{"compound": "H/Ge₁Si₂/H slab under 1% compressive strain at an electron density of 1.5×10¹³ cm⁻²", "method": "Quantum ESPRESSO (PBE, charged gate)", "Stark shift of the band gap [meV]": 88}